* FeNi$_{2}$Ge (P4/mmm, #123): DFT-PBEsol (remark: not the ground state) mean density of states in a window of roughly ±0.4 eV centred on E$_{F}$ 0.848 states/eV per atom, DOS spin polarization near E$_{F}$ -51.86 %, largest local magnetic moment (spin contribution) 2.052 μB
* HfSSe (R3m), sheet, 2 layers: PBE0@PBE theoretical electronic band gap 2.1 eV
* In$_{5}$AlP$_{2}$As$_{4}$ (Pm, #6), neutral indium monovacancy (site 4 of 5), relative to the pure elements, supercell of 24 atoms: DFT-PBE (remark: doubtful) formation energy 3.3 eV
* marcasite iron ditelluride, (1 1 0)-oriented surface, 11.9 Å thick layer: DFT-PBEsol (remark: doubtful) mean density of states in a window of roughly ±0.2 eV centred on E$_{F}$ 0.842 states/eV per atom